Computed values

HgGa2Te2Se2 (space group P1, #1) by PBEsol => Hill shear modulus 18.20 GPa, Hill Young's modulus EH 46.12 GPa, Poisson's ratio νH in the Hill approximation 0.267, vL (polycrystal) 3.019 km/s, shear sound speed (polycrystalline) 1.703 km/s, ΘD (elastic) 184.7 K
Pt5PdCo6 (space group Immm, #71) by EAM (force field) => Hill shear modulus 66.41 GPa, Hill Young's modulus EH 181.9 GPa, frequency of the highest optical mode at Γ in the computed cell 250.5 1/cm, Poisson's ratio νH in the Hill approximation 0.370, vL (polycrystal) 4.567 km/s, shear sound speed (polycrystalline) 2.077 km/s
CaBi2O6 (space group P-31m, #162) by MACE-MPA-0 (machine-learned potential) => Hill shear modulus 35.76 GPa, Hill Young's modulus EH 93.43 GPa, stiffness matrix element C11 180.1 GPa, stiffness matrix element C12 102.0 GPa, stiffness matrix element C13 45.69 GPa, stiffness matrix element C33 77.00 GPa
CdHg3Zn2S6 (space group P3m1) by SevenNet-l3i5 (machine-learned potential) => Hill shear modulus 16.53 GPa, Hill Young's modulus EH 45.08 GPa, stiffness matrix element C11 74.51 GPa, stiffness matrix element C12 45.12 GPa, stiffness matrix element C13 40.14 GPa, stiffness matrix element C33 98.39 GPa
BaSrAg2AsSb (space group Imm2) by MACE-MPA-0 (machine-learned potential) => Hill shear modulus 24.50 GPa, Hill Young's modulus EH 61.12 GPa, frequency of the highest optical mode at Γ in the computed cell 166.0 1/cm, ΔH_mix relative to Ba2Ag2AsSb (P-6m2) and Sr2Ag2AsSb (P-6m2) 7.186 meV atom⁻¹, Poisson's ratio νH in the Hill approximation 0.247, vL (polycrystal) 3.441 km/s
ZrZnGa2 (space group P4/mmm) by PET-OMat-S (machine-learned potential) => Hill shear modulus 55.03 GPa, Hill Young's modulus EH 139.0 GPa, stiffness matrix element C11 166.6 GPa, stiffness matrix element C12 62.63 GPa, stiffness matrix element C13 57.85 GPa, stiffness matrix element C33 190.9 GPa
SrSnS3 (space group R-3, #148) by MACE-MPA-0+D3(BJ) (machine-learned potential) => Hill shear modulus 17.55 GPa, Hill Young's modulus EH 47.66 GPa, stiffness matrix element C11 92.37 GPa, stiffness matrix element C12 57.48 GPa, stiffness matrix element C13 34.63 GPa, stiffness matrix element C33 74.08 GPa
PtNi6 (space group R-3m, #166) by EAM (force field) => Hill shear modulus 71.96 GPa, Hill Young's modulus EH 190.3 GPa, stiffness matrix element C11 297.8 GPa, stiffness matrix element C12 133.5 GPa, stiffness matrix element C13 110.3 GPa, stiffness matrix element C33 305.8 GPa
Zn2Ge2P3As (space group C2, #5) by SevenNet-l3i5+D3(BJ) (machine-learned potential) => Hill shear modulus 28.52 GPa, Hill Young's modulus EH 76.02 GPa, frequency of the highest optical mode at Γ in the computed cell 347.6 1/cm, Poisson's ratio νH in the Hill approximation 0.333, vL (polycrystal) 5.021 km/s, shear sound speed (polycrystalline) 2.514 km/s
Ra2LuMoO6 (space group Fm-3m, #225) by PET-MAD-S 1.6 (machine-learned potential) => Hill shear modulus 68.83 GPa, Hill Young's modulus EH 173.4 GPa, stiffness matrix element C11 226.3 GPa, stiffness matrix element C12 67.15 GPa, stiffness matrix element C44 62.47 GPa, Poisson's ratio νH in the Hill approximation 0.260
Mg4Ga2BiSbN8 (space group Pm, #6) by PET-OMAD-S+D3(BJ) (machine-learned potential) => Hill shear modulus 62.23 GPa, Hill Young's modulus EH 161.3 GPa, frequency of the highest optical mode at Γ in the computed cell 690.6 1/cm, ΔH_mix relative to Mg2GaSbN4 (Pmc21) and Mg2GaBiN4 (Pmc21) 0.110 meV atom⁻¹, Poisson's ratio νH in the Hill approximation 0.296, vL (polycrystal) 6.289 km/s
BaAgCuS2 (space group Cmme, #67) by MACE-MPA-0 (machine-learned potential) => Hill shear modulus 13.37 GPa, Hill Young's modulus EH 36.68 GPa, frequency of the highest optical mode at Γ in the computed cell 358.4 1/cm, Poisson's ratio νH in the Hill approximation 0.371, vL (polycrystal) 3.482 km/s, shear sound speed (polycrystalline) 1.575 km/s